Simulation summary

crystal & symmetry & system & functional & remark & result \\
\hline
ordered Pb$_{3}$Hg$_{0.5}$Zn$_{0.5}$Se$_{4}$ & P2/m, No. 10 & biaxially strained by +2.4% in the (001) plane & GGA-PBE & - & unit cell dimension a 7.794 Å; b-axis lattice constant 4.535 Å; lattice constant c 14.20 Å; density 7.291 g/cm³; average nearest-neighbor distance 2.766 Å; distance from mercury to the closest atom in its first coordination shell 2.518 Å \\
ordered CaW$_{0.5}$Mo$_{0.5}$O$_{4}$ & C2, No. 5 & +1% biaxial strain parallel to (010), zero out-of-plane strain & GGA-PBE & doubtful & electron effective mass m* 4.45 m0 \\